First-principles data

crystal	space group	case	theory	remark	result
β-Si3N4(0001) with 6.0 OH and 6.0 NH per nm²	-	reaction O-H* + MoO2(acac)2 → O-MoO(OH)(acac)2* (MoO2(acac)2 = bis(acetylacetonato)dioxomolybdenum), 1.50 nm² cell	r²SCAN+rVV10	not checked against measurements; the slab has a lower form	reaction energy to the adsorbed products, relative to the separated reactants -0.74 eV
O vacancy in low-density a-InGaZnO4 (density 4.75 g/cm³)	-	averaged over samples	HSE06 + transition-state theory with r²SCAN prefactors	a learned potential made the glass; not checked against measurements	E_a of defect diffusion in charge state +2, 100–400 °C 1.61 eV
gaseous Mn(OAc)2	-	name: bis(acetato)manganese	ωB97M-V//ωB97X-D3(BJ)	not checked against measurements	VIE 9.73 eV; adiabatic IP 8.12 eV
La3Tl5	Cmcm	r2SCAN structure, axes b < a < c	HSE06 + Boltzmann transport with a constant mean free path	the same calculation in r2SCAN missed its lab check	ordinary Hall effect (OHE) coefficient in a weak a-axis magnetic field at 295 K (negative for electrons) -5.88 ×10⁻¹⁰ m³/C; ordinary Hall coefficient R_0 at 295 K in a weak field parallel to b (negative for electron-like carriers) -2.24 ×10⁻¹⁰ m³/C; ordinary Hall coefficient R_0 in the low-field limit (T = 295 K, H ∥ c, negative for electrons) -0.727 ×10⁻¹⁰ m³/C; orientation-averaged normal Hall coefficient at 295 K (low field, negative for n-type conduction) -2.95 ×10⁻¹⁰ m³/C
Nb(110) with 0.8 F per nm² on its terrace	-	etch step *NbF3 + *F → NbF4(g) (the Nb is an adatom, and takes F from the terrace), 1.23 nm² cell	r²SCAN+rVV10	not checked against measurements; the open-shell product is less sure	overall reaction energy to the desorbed products 3.91 eV; product desorption energy 3.32 eV; ΔE_des of the volatile product from its most stable adsorbed configuration located 3.81 eV
gaseous HBr⁻	-	doublet, in loosely held pieces, anion of: hydrogen bromide	ωB97X-D3(BJ)	the ion is at best metastable	Br–H distance 2.219 Å
MnP-type NiSi	No. 62	defect pair of Sn incorporated on the Ni sublattice and a vacant Ni site, in the lowest-energy configuration along its migration path	DFT-r2SCAN	a rival form or path lies close; not checked against measurements	trace of the relaxation volume tensor 9.8 Å3
GaN	-	Ga antisite on the N site, spin-polarized, total moment 3 μB at charge state +1 and 2 μB at charge state 0	HISS	such values missed their lab check	relaxation energy in charge state +1, from the equilibrium geometry of charge state 0 0.60 eV; S (q = +1, from the q = 0 geometry) 14; effective phonon frequency ħΩ for charge state +1 in the +1/0 configuration coordinate diagram 36 meV; relaxation energy in charge state 0, from the equilibrium geometry of charge state +1 0.64 eV; S (q = 0, from the q = +1 geometry) 14; effective phonon frequency ħΩ for charge state 0 in the +1/0 configuration coordinate diagram 39 meV
ScAl	Pm-3m	Sc on Al's site paired with one Al vacancy	DFT-r2SCAN	this method missed its lab check on diffusion in compounds; uses lower magnetic states in which it wasn't relaxed	migration energy 1.78 eV; sum of defect formation energy and migration barrier, stoichiometric crystal at 300 °C 3.54 eV; diffusion barrier with the lowest metastable state along the pathway as the energy zero 1.72 eV
W(110) (clean surface)	-	tetrakis(tert-butoxo)hafnium adsorbed on a full inhibitor layer of pyridine (bound by pyridine → C5H4N* + ½ H2; 4.7 per nm²), 1.48 nm² supercell, gas pressure 10 Pa	transition-state theory on optB88-vdW//r²SCAN+rVV10	not checked against measurements; with estimated vibrations	log10 of the equilibrium site occupancy (fraction of sites) by the intact molecule at 250 °C, neglecting reactions -6.0
gas-phase reaction Ge2H6 + HF → GeH3F + GeH4	-	-	PBE0-D3(BJ)	-	absolute value of the TS imaginary frequency 1008 cm-1; internuclear distance of the partially broken F-H bond in the activated complex 1.145 Å; transition-state Ge-Ge bond length (bond being broken) 2.862 Å; Ge···H separation in the TS structure for the nascent bond 1.862 Å; Ge···F separation in the TS structure for the nascent bond 2.063 Å
a free-standing (111) film of 6 cation layers cut from polar orthorhombic (Pca21) HfO2	-	polar axis c, 1×2 cell, with 2 × (OH⁻ added on the positive face and H⁺ added on the negative face) per 90 Å² cell	r²SCAN+rVV10	not checked against measurements	average metal–oxygen bond distance for O bonded to 2 cations at the negatively poled surface 2.00 Å; mean Bader charge q_B of oxygen with 2 cation neighbours at the negatively polarised face -1.28 e; average metal–oxygen bond distance for O bonded to 3 cations at the negatively poled surface 2.14 Å; mean Bader charge q_B of oxygen with 3 cation neighbours at the negatively polarised face -1.33 e; average metal–oxygen bond distance for O bonded to 4 cations at the negatively poled surface 2.17 Å; mean Bader charge q_B of oxygen with 4 cation neighbours at the negatively polarised face -1.33 e
a free-standing (001) film of 6 cation layers cut from polar orthorhombic (Pca21) ZrO2	-	polar axis c, with 1 × (NH2⁻ added on the positive face and H⁺ added on the negative face) per 27 Å² cell	one-shot HSE06 on r²SCAN+rVV10 orbitals and geometries	not checked against measurements; rough, as the bare film leaves this phase	reaction energy relative to the bare film per pair of charges added to the surfaces, with uptake of NH3 (negative if favorable) -0.410 eV
the gas-phase reaction MoO2Cl2 + HF → MoO2FCl + HCl	-	-	transition-state theory on PBE0-D3(BJ)	not checked against measurements; the barrier from the reactants' complex may be much higher	log10(k′/s⁻¹), with k′ the pseudo-first-order rate constant at 100 Pa co-reactant and 200 °C -1.9; log10(k′/s⁻¹), with k′ the pseudo-first-order rate constant at 100 Pa co-reactant and 300 °C -1.1; log10(k′/s⁻¹), with k′ the pseudo-first-order rate constant at 100 Pa co-reactant and 400 °C -0.6
amorphous gallium-zinc oxide (2:1 Ga:Zn)	-	O atom (bonded to 2 Ga and 1 Zn; to 2 Ga and 2 Zn without the defect; 3.82 Å from the defect) at interstitial H (charge -1; as H on metal; nearest metals Ga at 1.7 Å, Ga at 1.8 Å, Ga at 3.2 Å, Ga at 3.3 Å and Ga at 3.6 Å)	LAK on r²SCAN geometries	such values missed their lab check; a learned potential made the glass; usually not the lowest form at this charge; includes a lasting rearrangement of the glass	C_Q(¹⁷O) 5.33 MHz
hexagonal La2O3	P-3m1	interstitial H, charge 0, spin 1/2, about D3d symmetry, nucleus: La with 7 O at 2.37 to 2.74 Å and 1 H at 2.74 Å, 2.74 Å from the atom with the most spin, mean of 6 alike	DFT-HSE06	this charge is never the stable one; the isotropic part lacks core polarization	isotropic part of the ¹³⁹La hyperfine tensor -19.1 MHz; b(¹³⁹La) (A∥ = a_iso + 2b) 0.51 MHz
alpha-Al2O3	-	Mg incorporated on the Al sublattice, charge +1, spin 1, about C1 symmetry, nucleus: O with 3 Al at 1.86 to 2.04 Å, 6.18 Å from the atom with the most spin	r²SCAN on HSE06 geometries	-	¹⁷O quadrupole coupling constant -9.20 MHz; Voronoi spin population of the atom 0.549 electrons
gas-phase electron-impact dissociative ionization e + MnO3 → MnO2⁺ + O + 2e	-	-	CCSD(T)//ωB97X-D3(BJ)	not checked against measurements; some of this molecule's thresholds have a large triples correction; spin-contaminated; a ground state's spin is unsure	thermodynamic threshold energy at 0 K 14.14 eV
Si–O bond cleavage in Si(OSiH3)3-OH (a cluster model of SiO2) by HF2⁻ in aqueous solution	-	with 3 extra explicit water molecules and 1 M etchant, via an associative route	LC-ωPBE-D3(BJ)/SMD//B3LYP-D4	this method missed its lab check	overall free-energy barrier ΔG‡ (25 °C, largest climb from the reactants or any earlier minimum) 57.3 kJ mol⁻¹; log10 of the Eyring rate constant per bond (s⁻¹) at 25 °C and 1 M etchant 2.8
gaseous GaH3(NH3)	-	name: amminetrihydridogallium	B2GP-PLYP-D3(BJ)//ωB97X-D3(BJ)	not checked against measurements; the ion is at best metastable	VDE (fragmented anion, loosely held together) 1.07 eV
amorphous mixed oxide of indium, gallium and zinc in the atomic proportions 2:1:1	-	O atom (bonded to 3 In and 1 Ga; to 2 In, 1 Ga and 1 Zn without the defect; 3.74 Å from the defect) at an O vacancy holding one H (charge -1; as H on metal; the missing O was bonded to 1 In, 1 Ga and 1 Zn; nearest metals Zn at 1.9 Å, In at 2.2 Å, Ga at 2.4 Å, Ga at 3.0 Å and Ga at 3.4 Å)	DFT-r2SCAN	not checked against measurements; a learned potential made the glass; metals trap two of the electrons, and in HSE06 such forms are almost never as stable as charge +1; includes a lasting rearrangement of the glass; without the cell's charged background, about 0.2 eV higher per unit of positive charge; with the core hole its sign may differ	initial-state contribution to the O 1s binding energy shift from the average over O atoms in the defect-free film -0.12 eV; initial-state oxygen 1s core-electron binding energy minus that of the same atom without the defect -0.40 eV
Mo	No. 229	suspended 1.18 nm diameter [111]-oriented nanowire, periodic cell of 19 atoms, current parallel to the wire, at 300 K	PBEsol + non-self-consistent spin-orbit coupling on rescaled r²SCAN geometries	not checked against measurements	Sharvin conductance at a Fermi-level offset of -0.2 eV 16.1 G₀; Sharvin conductance at a Fermi-level offset of -0.1 eV 17.2 G₀; Sharvin conductance at a Fermi-level offset of +0.1 eV 19.6 G₀; Sharvin conductance at a Fermi-level offset of +0.2 eV 24.0 G₀
polar dissociation of an isolated CH3Br molecule to CH3⁺ and Br⁻ by electron impact	-	-	PBE0-D3(BJ)//ωB97X-D3(BJ)	not checked against measurements	thermodynamic threshold energy at 0 K 9.67 eV
Zn/Nb co-substituted wurtzite GaN with cation-site fractions of 4.17% Zn and 2.08% Nb	-	zero stress, one Ga45Zn2NbN48 special quasirandom structure (SQS), single-domain	DFT-PBEsol	not checked against measurements	elastic constant C11 332 GPa; elastic constant C12 128 GPa; elastic constant C13 95 GPa; elastic constant C33 363 GPa; elastic constant C44 87 GPa